α-cristobalite SiO2(101) with 4.9 F per nm², ligand transfer F* + SOCl2 → Cl* + SOFCl, which hands Cl to a top Si atom (originally bonded to 3 O and 1 F), 1.63 nm² cell / r2SCAN+rVV10 / length of the new Cl-Si bond in the product: 2.01 Å
2×1-reconstructed Si(100) with both atoms of each dimer terminated by one H apiece, reaction MoCl5 → MoCl5* (in which the surface's Si-Si bond parts), 1.18 nm² periodic slab model / r2SCAN+rVV10 (remark: other bonds change too) / length of the new Cl-Si bond in the product: 2.13 Å
otherwise clean Si(001)-2×1 with one P atom in the nearest like top site not bonded to the site, reaction SiH2Cl* → SiH2* + Cl* (decomposition of an adsorbed fragment; the group's Cl moves to a surface Si atom that is three or more bonds from its site, and its Si atom bonds to a surface Si atom that is two bonds from its site) at the two atoms of one dimer (Si-SiH2Cl and Si-Cl), 2.36 nm² simulation cell / r2SCAN+rVV10 (remark: a state with two lone dangling bonds may have a lower, spin-polarized form; its electronic state is in doubt) / length of the new Cl-Si bond in the product: 2.08 Å / length of the new Si-Si bond in the product: 2.41 Å
Si(001)-(2×1), otherwise clean, 1 subsurface Ge atom under the site, reaction SiH2Cl* → SiH2* + Cl* (decomposition of an adsorbed fragment; the group's Cl moves to a surface Si atom that is three or more bonds from its site, and its Si atom bonds to a surface Si atom that is two bonds from its site) at the two atoms of one dimer (Si-SiH2Cl and Si-Cl), 2.36 nm² simulation cell / r2SCAN+rVV10 (remark: a state with two lone dangling bonds may have a lower, spin-polarized form) / length of the new Cl-Si bond in the product: 2.08 Å / length of the new Si-Si bond in the product: 2.40 Å